Calculated properties

r2SCAN+rVV10 gives ordered Tl<sub>4</sub>Al<sub>2</sub>SiTe<sub>1.5</sub>Se<sub>5.5</sub> in P1, no. 1 a formation energy from the elements of -0.63 eV atom⁻¹.

DFT (r2SCAN) predicts that TlY7Sc8O16(O2)8 in Cm has a formation energy from the elements of -2.99 eV atom⁻¹.

DFT (r2SCAN) predicts that InZr<sub>2</sub>N<sub>3</sub> in R-3m, no. 166 has a formation energy from the elements of -1.36 eV atom⁻¹.

r2SCAN+U gives MnAu<sub>2</sub>TeO<sub>6</sub> in C2, no. 5 a formation energy from the elements of -0.97 eV atom⁻¹.

DFT (r2SCAN) predicts that Mn<sub>4</sub>Si<sub>3</sub>P in R3, no. 146 has a formation energy from the elements of -0.34 eV atom⁻¹.

r2SCAN+U gives KNi2O4 in P21/m a formation energy from the elements of -1.16 eV atom⁻¹.

DFT (r2SCAN) gives CaPdO<sub>2</sub> in P4/mmm, no. 123 a formation energy from the elements of -1.81 eV atom⁻¹.

DFT (r2SCAN) gives Cu2ZnSiS4 in Cmcm a formation energy from the elements of -0.62 eV atom⁻¹.